Calculated properties

| Compound | Symmetry | Functional | Wavenumber of the most intense Raman band in the region above 50 cm⁻¹ [1/cm] | Raman efficiency of the most intense line above 50 cm⁻¹ [10⁻⁹ per cm and steradian] | Raman efficiency summed over all non-longitudinal modes above 50 cm⁻¹ [10⁻⁹ per cm and steradian] | Raman peak area ratio A_strongest/A_total for non-LO modes above 50 cm⁻¹ [%] | Frequency of the highest optical mode at q = 0 neglecting LO–TO splitting [1/cm] |
|---|---|---|---|---|---|---|---|
| monoclinic dirubidium chromate | C2/m, #12 | DFT-r2SCAN | 897 | 67.5 | 365.6 | 18 | 931 |